DFT results

DFT-r2SCAN predicts that HfCoSi3 (Cmmm) has a 5d-projected electron count per Hf site in the occupied bands of 3.2, a normalized first moment of the occupied Hf 5d projected density of states about EF of -3.07 eV, a 3d-projected electron count per Co site in the occupied bands of 8.1, a normalized first moment of the occupied Co 3d projected density of states about EF of -2.38 eV, a 3p-projected electron count per Si site in the occupied bands of 2.8 and a normalized first moment of the occupied Si 3p projected density of states about EF of -4.41 eV.